DFT results

At the r²SCAN level, N at an interstitial site next to a substitutional C impurity (N(i)–C(Si)) in diamond cubic silicon (charge +1, Cs symmetry, local vibrational mode: the 2nd highest of 5) shows a mode kinetic energy fraction on the defect N of 0.78, a kinetic energy fraction of the mode localized on the larger contributor of the 2 Si neighbors at 1.80 Å from the defect N of 0.10, a squared amplitude of the normalised mass-weighted eigenvector on a Si atom 1.80 Å from the defect N, smaller of 2 such values of 0.10 and a tilt of the defect N atom's oscillation direction away from ⟨110⟩ of 0 degrees.
According to ωB97M-V//r2SCAN+rVV10, CF2 adsorbed on amorphous Al2O3 with 7.2 F per nm² (coverage 0.90 per nm², intact) (remark: not checked against measurements; one small patch, and a learned potential made the glass; the surface is metastable, as it has a lower form; at best metastable, as a reacted form is lower in r2SCAN+rVV10) has an adsorption energy E_ads (negative = exothermic) of -1.00 eV.